DFT-HSE06 predicts that Mn substituting for Zr in ZrSi2 (C2/c) (1 in 10) has an average DOS within approximately ±0.4 eV of the Fermi level of 0.175 states/eV per atom, a spin polarisation near the Fermi level of 4.78 %, a M_tot per cell of 4.312 μ_B and a largest local magnetic moment (spin contribution) of 4.087 μ_B.